First-principles data

crystal	space group	functional	remark	result
ScAl3C3	#194	DFT (PBEsol)	-	lowest optical phonon frequency at Γ (imaginary shown as negative) 69.55 cm^-1
ZrNbMn2Ge2	#99	DFT (LDA)	-	magnetic moment per atom 0.7 μB/atom
NbGeW2Si2	#38	hybrid DFT (HSE06)	-	DOS within ~0.2 eV of EF 0.494 states/eV per atom
AgAlGeS4	#82	DFT (LDA)	doubtful	conduction-band effective mass 0.34 m0